orthorhombic europium diiodide(010) (Pbca), 14.8 Å thin film
functional: r²SCAN
net moment: 2.3 μB/atom

CrS₂Sb₃Se₆ (C2/m)
functional: r2SCAN+rVV10
net moment: 0.2 μB/atom

CrIr(101) (P4/mmm), 10.7 Å thin film
functional: vdW-DF
remark: doubtful
net moment: 0.2 μB/atom

Cs2IrCl4Br2 (I4/mmm), (100) surface, 7.4 Å film
functional: DFT-LDA
net moment: 0.1 μB/atom

Fe₂MnNi₂Pd(110) (P4/mmm), 7.4 Å thin film
functional: BEEF-vdW
net moment: 1.9 μB/atom

rhombohedral dysprosium oxide fluoride(0001), 6.3 Å thin film
functional: PBEsol+SOC
net moment: 1.6 μB/atom

CsRbIrClBr5 (Imm2)
functional: AM05
remark: doubtful: the smearing may have much effect on the result
net moment: 0.1 μB/atom

O₆SnV₂ (P3̄1m)
functional: r²SCAN
net moment: 0.2 μB/atom